| Formula | System | Method | Remark | Bader net atomic charge (NAC) of La [e] | sum of the Bader charges of the ligands [e] | Outward movement of the La atom [Å] | Shortest bond distance from the La atom to the surface [Å] | no. of La-surface bonds left |
|---|---|---|---|---|---|---|---|---|
| LaCl3(10-10) | top La atom (originally bonded to 8 Cl) carrying 3 OCH3 (the surface has 3 Cl fewer), surface unit cell of 1.96 nm² | r²SCAN+rVV10 | a state may be metastable | 2.18 | -2.10 | -0.10 | 2.88 | 5 |